Q: What does v2-sregTM give for orthorhombic Si4C3Ge (space group Pmm2) (at a pressure of 3 GPa)?
A: The density of states within about 0.2 eV of the Fermi level is 0.100 states/eV per atom.

Q: What does HISS give for tetragonal Al2Cu2PtIrTa2 (space group P-4m2) (at the lattice parameters of Zr2IrPtCu2Al2)?
A: The density of states within about 0.2 eV of the Fermi level is 0.313 states/eV per atom.

Task: estimate the GGA-PBEsol result for MgRu2Al3 (space group P4/mmm).
Answer: density of states within about 0.2 eV of the Fermi level 0.236 states/eV per atom, shear modulus (Hill average) 88.08 GPa, Young's modulus (Hill average) 213.8 GPa, elastic constant C11 283.3 GPa, elastic constant C12 90.29 GPa and elastic constant C13 81.55 GPa

Q: What does SOGGA11 give for hexagonal Mo3VN4 (space group P-6m2)?
A: The density of states within about 0.2 eV of the Fermi level is 0.369 states/eV per atom.

Task: estimate the HSE result for TaNbMo4 (space group P-3m1).
Answer: density of states within about 0.2 eV of the Fermi level 0.477 states/eV per atom

Task: estimate the LDA result for tetragonal NiTiSi4 (space group P4/mmm) (+0.8% equibiaxial strain in (100)).
Answer: density of states within about 0.2 eV of the Fermi level 0.370 states/eV per atom

Q: What does r²SCAN give for NiAl (space group Amm2) (on the lattice of AgAl)?
A: The density of states within about 0.2 eV of the Fermi level is 0.550 states/eV per atom.

Task: estimate the rMS-RPBEl result for Nb3W3Ge2Si (space group P-62m).
Answer: density of states within about 0.2 eV of the Fermi level 0.355 states/eV per atom

Q: What does GGA-PBEsol give for cubic In2Ir (space group Fm-3m)?
A: The density of states within about 0.2 eV of the Fermi level is 0.487 states/eV per atom, the mean Fermi velocity is 8.314 10⁵ m/s, the shear modulus (Hill average) is 35.03 GPa, the Young's modulus (Hill average) is 95.87 GPa, the elastic constant C11 is 166.1 GPa and the elastic constant C12 is 99.22 GPa.

Task: estimate the LAK result for trigonal Ga3PSb2 (space group P3m1) (applied [0001]–[11-20] shear of +1.5%).
Answer: density of states within about 0.2 eV of the Fermi level 0.020 states/eV per atom

Q: What does LDA give for CrB-type vanadium monoboride (+2.4% equibiaxial strain in (100))?
A: The density of states within about 0.2 eV of the Fermi level is 0.337 states/eV per atom and the mean Fermi velocity is 3.869 10⁵ m/s.

Task: estimate the TM result for W2Mo3N5 (space group P-6m2).
Answer: density of states within about 0.2 eV of the Fermi level 0.568 states/eV per atom

Q: What does mBEEF give for tetragonal AuMoHf2 (space group P4/mmm)?
A: The density of states within about 0.2 eV of the Fermi level is 0.701 states/eV per atom and the mean Fermi velocity is 4.376 10⁵ m/s.

Task: estimate the GGA-PBEsol result for orthorhombic Rh2Lu2Sb (space group Immm) (at the lattice parameters of La2Rh2Sb).
Answer: density of states within about 0.2 eV of the Fermi level 0.509 states/eV per atom, Drude plasma energy (mean over directions) 3.538 eV and resistivity times mean free path, ρλ (mean over directions) 20.19 10⁻¹⁶ Ω m²

Task: estimate the HSE12 result for trigonal Cd2Au2YMg (space group P-3m1) (+0.5% equibiaxial strain in (0001)).
Answer: density of states within about 0.2 eV of the Fermi level 0.371 states/eV per atom, energy relative to the unstrained cell 0.623 meV/atom and mean in-plane stress, positive in tension 1.001 GPa

Task: estimate the AM05 result for Zr2CdC (space group P63/mmc) (on the lattice of Zr2InC).
Answer: density of states within about 0.2 eV of the Fermi level 0.735 states/eV per atom

Q: What does r²SCAN give for monoclinic Zn2SnCdTe4 (space group C2/m) (+3% (010) biaxial strain, out-of-plane dimension fixed)?
A: The density of states within about 0.2 eV of the Fermi level is 0.148 states/eV per atom and the mean in-plane stress, positive in tension is 3.168 GPa.

Task: estimate the r²SCAN result for hexagonal Al3Pd2Sr (space group P6/mmm).
Answer: density of states within about 0.2 eV of the Fermi level 0.554 states/eV per atom

Task: estimate the TM result for hexagonal InTaS2 (space group P-6m2) (+1.2% uniaxial strain parallel to [0001]).
Answer: density of states within about 0.2 eV of the Fermi level 0.341 states/eV per atom, mean Fermi velocity 5.152 10⁵ m/s, energy relative to the unstrained cell 1.409 meV/atom and uniaxial stress, positive in tension 1.687 GPa

Task: estimate the r²SCAN result for Zr2ZnGa5 (space group Cmmm).
Answer: density of states within about 0.2 eV of the Fermi level 0.433 states/eV per atom, shear modulus (Hill average) 75.29 GPa, Young's modulus (Hill average) 183.1 GPa, Poisson's ratio (Hill average) 0.216, longitudinal speed of sound in a polycrystal 5.370 km/s and transverse speed of sound in a polycrystal 3.233 km/s

Task: estimate the MS-PBEl result for tetragonal MgCaSb (space group I4/mmm).
Answer: density of states within about 0.2 eV of the Fermi level 0.219 states/eV per atom

Measurements on CrN (B1-NaCl, Fm-3m) find a Young's modulus of 400 GPa.
Q: What does r²SCAN give for hexagonal chromium nitride (space group P-6m2)?
A: The density of states within about 0.2 eV of the Fermi level is 0.691 states/eV per atom, the mean Fermi velocity is 3.368 10⁵ m/s, the shear modulus (Hill average) is 248.4 GPa, the Young's modulus (Hill average) is 615.6 GPa, the elastic constant C11 is 724.8 GPa and the elastic constant C12 is 189.0 GPa.

Q: What does LDA give for monoclinic Cr5Ti (space group C2/m)?
A: The density of states within about 0.2 eV of the Fermi level is 0.679 states/eV per atom.

Q: What does BEEF-vdW give for monoclinic AlGa3N3Sb (space group Cm) (+2.4% equibiaxial strain in (001))?
A: The density of states within about 0.2 eV of the Fermi level is 0.045 states/eV per atom, the energy relative to the unstrained cell is 7.799 meV/atom and the mean in-plane stress, positive in tension is 3.403 GPa.